Simulation summary

When an O atom (bonded to 1 In, 1 Ga and 1 Zn; 3.34 Å from the defect) at an O vacancy (charge 0; the missing O was bonded to 2 In and 1 Ga; nearest metals Ga at 1.7 Å, In at 2.0 Å, In at 2.5 Å, Zn at 2.9 Å and In at 3.0 Å) in amorphous InGaZnO4 (cooled at 270 K/ps) is calculated with r²SCAN (remark: not checked against measurements; a learned potential made the glass; with the core hole its sign may differ), the initial-state O 1s binding-energy shift (relative to its element's mean in the defect-free film) is -0.35 eV and the initial-state O 1s binding-energy shift (relative to the same atom without the defect) is -0.18 eV. We ran r²SCAN on an O atom (bonded to 4 In; 3.89 Å from the defect) at an O vacancy (charge +2; the missing O was bonded to 3 In; nearest metals In at 2.3 Å, In at 2.4 Å, In at 2.5 Å, In at 2.8 Å and Ga at 3.7 Å) in non-crystalline In-Ga oxide of metal composition In:Ga = 3:1 (remark: not checked against measurements; a learned potential made the glass; without the cell's charged background, about 0.2 eV higher per unit of positive charge; with the core hole its sign may differ) and found that its initial-state O 1s binding-energy shift (relative to its element's mean in the defect-free film) is -0.12 eV and its initial-state O 1s binding-energy shift (relative to the same atom without the defect) is 0.14 eV.